formula  symmetry  case  method  result
Mn6ZnGeC2  P4/mmm  +1.5% uniaxial strain along [001], other dimensions held  DFT (LDA)  average nearest-neighbor distance 2.020 Å; shortest center-to-vertex distance in the Zn coordination polyhedron 2.632 Å; longest Zn bond length in the first coordination shell 2.712 Å
HfPtSe$_4$  C2/m  in the TiPtSe$_4$ lattice  PBE+D3(BJ)  average nearest-neighbor distance 2.560 Å; mean Hf-site bond distance (CN = 6) 2.629 Å
Cu$_9$InSnSb  P4mm  in the Ag$_9$InSnSb lattice  DFT-PBE  average nearest-neighbor distance 2.644 Å; mean Cu-site bond distance (CN = 12) 2.945 Å
Sc2GeSiO7  Cm  +4.5% shear strain between [010] and [001]  DFT-PBE  average nearest-neighbor distance 1.765 Å; shortest center-to-vertex distance in the Sc coordination polyhedron 2.056 Å; longest Sc bond length in the first coordination shell 2.254 Å